DFT results

Hf₂TiTaS₂Te₅Se (Pm) by mBEEF (remark: doubtful: it includes the strain energy of another functional's geometry) -> E_mix (ref. Hf₃TaS₂Te₅Se and Ti₃TaS₂Te₅Se, both Pm) -7.720 meV per atom